| formula | symmetry | case | functional | remark | result |
|---|---|---|---|---|---|
| isolated neutral Rb–Ta atom pair | - | lowest-energy state found, zero impact parameter, as a function of c.m. collision energy | scalar-relativistic ωB97M-V | not checked against measurements; lacks spin-orbit coupling, which matters here | distance of closest approach at 1 eV 2.383 angstrom; distance of closest approach at 3 eV 2.103 angstrom; distance of closest approach at 10 eV 1.782 angstrom; distance of closest approach at 30 eV 1.498 angstrom; distance of closest approach at 100 eV 1.193 angstrom |
| subsurface H_i in PtSi(011) (Si termination) | - | axes b < a < c, 1.3 H atoms/nm², most stable site up to 2.37 Å deep | rev-vdW-DF2 | a host atom moved far off its site | lowest of three vibrational eigenfrequencies with only the H atom free to move 540 cm-1; median of the three hydrogen vibration frequencies in the rigid-lattice approximation 873 cm-1; highest of three vibrational eigenfrequencies with only the H atom free to move 1044 cm-1 |
| As-site-doped InAs (F-43m) with 5.6×10²⁰ Ge atoms per cm³ (3.12% of that sublattice) | - | without spin-orbit coupling, r2SCAN+rVV10 cell size and shape kept as before doping, periodically spaced neutral dopants | HSE06 on r2SCAN geometries | not checked against measurements | depth of the Fermi level below the VBM (pristine host, same hole density, compensating jellium) 0.193 eV |
| Cl on O's site in amorphous In-Zn oxide (In:Zn = 1:2) | - | at an O site originally bonded to Zn at 1.87 Å, Zn at 1.89 Å, In at 2.13 Å, Fermi level at the conduction band minimum, against ½Cl2 and ½O2 | r2SCAN meta-GGA | a learned potential made the glass; not checked against measurements; one site in one model; in a larger cell the conduction band may take its electrons; includes a lasting rearrangement of the glass | E_form, charge state -1 2.71 eV |
| monoclinic hafnium oxide | #14 | N–Si complex (N_i–Si_Hf), charge +3, C1 symmetry, local vibrational mode: the 2nd highest of 4 | r2SCAN meta-GGA | - | fraction of the mode's kinetic energy localized on the defect's N atom 0.59; mode kinetic energy fraction on O at 1.36 Å from the defect's N 0.21; mode kinetic energy fraction on O at 1.44 Å from the defect's N 0.06; mode kinetic energy fraction on O at 1.38 Å from the defect's N 0.02 |
| the gas-phase reaction CoCp(CO) + SiH3OH → CoH(OSiH3)Cp(CO) | - | second reactant: a molecular model of a lone silanol, in its smallest model; surface modeled: silica | ωB97M-V//ωB97X-D3(BJ) | not checked against measurements | ΔH‡(298 K) relative to separated reactants on the triplet surface 121.1 kJ/mol |
| HCl adsorbed on Ge(100)-(2×1), with one Cl on each dimer atom | - | coverage 0.78 per nm², intact | ωB97M-V//r2SCAN+rVV10 | not checked against measurements | energy of adsorption, negative when adsorption is favorable -0.15 eV |
| clean W(110) surface | - | reaction SiH3(NiPr2) → SiH2(NiPr2)* + H* (SiH3(NiPr2) = (diisopropylamino)silane) at a full inhibitor layer of (dimethylamino)trimethylsilane (bound by SiMe3(NMe2) → SiC5H14N* + ½ H2; 2.0 per nm²), 1.48 nm² periodic slab model | rev-vdW-DF2//r2SCAN+rVV10 | not checked against measurements; an unconfirmed saddle; the inhibitors move aside, over an unknown barrier | ΔETS (vs. separated reactants) -1.45 eV |
| the gas-phase ion-pair formation e⁻ + RuH(CO) → RuH⁻ + CO⁺ + e⁻ | - | - | CCSD(T)//ωB97X-D3(BJ) | not checked against measurements | thermodynamic threshold (T = 0 K) 15.43 eV |
| bcc Mo(100) roughened by a half-monolayer strip of its own atoms between two straight steps | - | step separation ~12.6 Å, 79 Å² surface supercell | r2SCAN meta-GGA | not checked against measurements; the bare face reconstructs in a wider cell | fraction of reflected electrons with conserved in-plane wavevector 0.41; interband reflection probability of electrons 0.47 |
| isolated neutral Cr–Rb atom pair | - | lowest-energy state found, zero impact parameter, as a function of c.m. collision energy | scalar-relativistic CCSD(T) | not checked against measurements; less sure, as one determinant describes the pair poorly | distance of closest approach at 1 eV 2.225 angstrom; distance of closest approach at 100 eV 1.050 angstrom |
| amorphous SiO2 with 4.1 OH groups/nm² | - | C atom (in a molecule with no bond to the surface; bonded to 2 H, N and C) of intact adsorbed (3-aminopropyl)triethoxysilane, θ = 0.69 nm⁻² | PBEsol ΔSCF on r2SCAN+rVV10 geometries | not checked against measurements; one small patch, and a learned potential made the glass; the surface is metastable, as it has a lower form | core-level C 1s binding-energy shift (relative to C bonded to 2 H, N and C in gaseous APTES) 0.39 eV |